When an interstitial lithium atom in cubic MgZn3Se4 in P-43m (alloy with an ordered atomic arrangement) is calculated with HSE06 (remark: this charge state isn't settled), the nearest-neighbor Li-Se distance (charge state +1) is 2.43 Å.